DFT results

r2SCAN+rVV10 run on α-cristobalite SiO2(101) with a single-silanol density of 4.9 nm⁻², band of the O-H stretch of hydrogen-bonded OH bonded to Hf and Si (one mode per cell) at the reacting site after the step Ge-O-H* + HfCl4 → Ge-O-HfCl3* + HCl (earlier: GeCl4 binds at O-H and loses Cl as HCl, then H2O replaces the grafted group's Cl with OH, releasing HCl (three times)), 1.6 nm² per periodic cell (remark: the product may have lower forms) finished: mean length of the stretching bonds = 0.985 Å, Cartesian force constant between the bond's two atoms (along the bond) = 39.7 eV/Å², hydrogen-bond length from H to O = 2.02 Å